We ran PBEsol on rescaled r²SCAN geometries on O bound to the Rh vacancy in RhAl in Pm$\bar{3}$m (O coordination: 4 Al + 1 Rh, vacancy E$_f$ included, O ref.: H$_2$O with H$_2$ evolved, Rh ref.: pure element) (remark: not checked against measurements) and found that its dissolution energy neglecting zero-point vibrations is 2.41 eV and its energy of dissolution (r2SCAN ZPVE included) is 2.17 eV.
When the gas-phase dissociative electron attachment e⁻ + AlOF2 → AlF2⁻ + O is calculated with ωB97M-V//ωB97X-D3(BJ) (remark: not checked against measurements), the thermochemical reaction threshold ΔE(0 K) is 2.56 eV.
When layered hexagonal phase of AlN with a gallium cation fraction of 8.33%, constrained to stay flat (cell and ions relaxed to zero stress, single Al$_{44}$Ga$_4$N$_{48}$ SQS cell) is calculated with LDA (remark: the same calculation in HSE06 missed its lab check), the computed band gap E$_g$ (counting any defect levels) is 3.39 eV.
When a Ga atom (bonded to 4 O; 3.71 Å from the defect) at interstitial H (charge -1; as H on metal; nearest metals In at 1.8 Å, Ga at 2.7 Å, In at 2.9 Å, Ga at 3.3 Å and Ga at 3.7 Å) in amorphous In-Ga-Zn-O (In:Ga:Zn = 2:2:1) is calculated with LAK on r²SCAN geometries (remark: such values missed their lab check; a learned potential made the glass; usually not the lowest form at this charge; includes a lasting rearrangement of the glass), the nuclear quadrupole coupling constant C_Q of ⁷¹Ga is -17.7 MHz.
We ran transition-state theory on rev-vdW-DF2//r²SCAN+rVV10 on tetrakis(dimethylamido)hafnium adsorbed on a full inhibitor layer of acetylacetone (enol) (bound by Hacac + OH* → C5H7O2* + H2O; 3.3 per nm²), less one molecule per cell, on amorphous HfO2 with 6.7 OH per nm² (1.19 nm² cell, gas at 10 Pa) (remark: not checked against measurements; one patch of a glass that a learned potential made; with estimated vibrations) and found that its lg θ$_{eq}$ for molecular adsorption at 250 °C, with no reactions considered is -10.1.
When a single Ge adatom on Ru(0001) is calculated with r²SCAN+rVV10, the nearest Ru neighbor distance in the transition-state geometry of the most favorable hop is 2.40 angstrom, the adatom z coordinate at the saddle point of the easiest hop, with the clean surface's topmost atom at z = 0 is 1.95 angstrom, the Bader charge at the transition state of the lowest-barrier hop is 0.19 e and the abs(m$_s$) of the adatom from Hirshfeld partitioning, saddle point of the lowest-barrier hop is 0.00 μB.
When adsorbed NO on amorphous SiO$_2$ at an OH coverage of 4.1 groups per nm² (associative (non-dissociative) adsorption at 0.69 nm⁻²) is calculated with r²SCAN+rVV10 (remark: this method missed its lab check; one small patch, and a learned potential made the glass; the surface is metastable, as it has a lower form), the binding energy to the surface (negative if bound) is -0.28 eV.
When the reaction N-H* + BCl3 → N-BCl2* + HCl on amorphous Si3N4 with 4.3 NH2 and 4.3 NH per nm² (1.16 nm² cell) is calculated with ωB97M-V//r²SCAN+rVV10 (remark: r2SCAN+rVV10 missed its lab check on barriers; its edge-sharing tetrahedra may be unusually reactive; one patch of a glass that a learned potential made; the slab has a lower form), the transition-state energy relative to the separated reactants is -1.24 eV.